Calculated properties

* LiCdBN₂ (No. 119), in the unit cell of LiMgBN₂: HSE06 calculated energy gap 2.80 eV
* Ta₅Mn₄Ir (No. 123): GGA-PBEsol (remark: doubtful: two programs disagree under PBEsol) near-Fermi-level density of states (DOS, window half-width ≈ 0.2 eV) 0.644 states/eV per atom
* Ti5WCo4 (P4/mmm): r²SCAN mean atomic volume 13.5 Å3/atom
* La₃YAu₄Pb₄ (No. 12): PET-OMat-S (machine-learned potential) G_H 25.68 GPa, VRH Young's modulus 67.20 GPa, Hill-averaged Poisson ratio 0.308, longitudinal acoustic velocity (polycrystalline average) 2.934 km s⁻¹, v_t (polycrystal) 1.545 km s⁻¹, θ_D^el 170.8 K